Simulation summary

At the r2SCAN+rVV10 level, monoclinic (P21/c) HfO2 with Sc on 12.5% of the cation sites and compensating vacancies on 3.12% of the O sites (clamped to the polar phase's (111) plane at +2% biaxial strain, in its own lowest orientation, one quasi-random Hf28Sc4O62 cell) shows a Born effective charge Z* of Sc (average) of 3.87 e, a Born effective charge Z* of Hf (average) of 5.10 e and a Born effective charge Z* of O (average) of -2.55 e.